## WHfN$_2$ [P$\bar{6}$, no. 174]
SevenNet-0 (machine-learned potential) results
formation enthalpy: -0.8 eV/atom